Al segregated at the Σ5 (210)[001] symmetric tilt grain boundary in bcc W (solute on the W site 0.3 Å away from the interface plane, boundary area of 0.90 nm² per solute atom) was studied in r²SCAN (remark: this method missed its lab check), where its dopant or impurity segregation energy, bulk W substitutional site as zero (negative if trapped) equals -0.91 eV.